First-principles data

PBEsol on HSE06 geometries predicts that a nearest-neighbor Cr_i–Al_Si pair in silicon (charge 0, spin 5/2, about C3v symmetry, nucleus: Si with 4 Si at 2.35 to 2.36 Å, 4.56 Å from the atom with the most spin, mean of 3 alike) has a net spin within the atom's Voronoi cell of 0.012 electrons.